KTlRe2O8 (I-4), (100) surface / r2SCAN / surface formation energy: 0.26 J/m2
C6Cl6 (P21/c), (20-1) surface / r2SCAN+rVV10 / surface formation energy: 0.13 J/m2
nantokite (copper(I) chloride), (211) slab / r2SCAN+rVV10 / surface formation energy: 0.25 J/m2
ZnIn (P63/mmc, #194), (10-11) slab / r2SCAN+rVV10 / surface formation energy: 0.77 J/m2
cuspidine-type Gd4Ga2O9, (110) slab / r2SCAN / surface formation energy: 1.12 J/m2
K3BaHf2W2O12 (P-4m2, #115), (110) slab / r2SCAN+rVV10 / surface formation energy: 1.32 J/m2
MgBe3Se4 (P-43m, #215), (210) slab / r2SCAN+rVV10 / surface formation energy: 0.72 J/m2
Ag2AuGe2Si3P6 (Cm), (22-1) surface / r2SCAN (remark: may be polar) / surface formation energy: 1.01 J/m2
CeMnO3 perovskite (Pnma, #62), (121) slab / r2SCAN / surface formation energy: 1.05 J/m2
KY2BiAl2Ti2O12 (P1, #1), (1-11) slab / r2SCAN / surface formation energy: 1.15 J/m2
KNaAl2Sb8 (Pm, #6), (001) slab / r2SCAN+rVV10 / surface formation energy: 0.50 J/m2
Fe8Co7Ni (P4/mmm), (111) surface / r2SCAN / surface formation energy: 2.62 J/m2
LiPd2Ga (P63/mmc), (10-13) surface / r2SCAN / surface formation energy: 1.04 J/m2
Fe2CoAs2P4 (P-1, #2), (001) slab, no spin / r2SCAN / surface formation energy: 1.32 J/m2
tungsten aluminum boride MAB phase, (150) slab / r2SCAN / surface formation energy: 2.20 J/m2
Tl4CaTe3 (I4/mcm, #140), (110) slab / r2SCAN+rVV10 / surface formation energy: 0.38 J/m2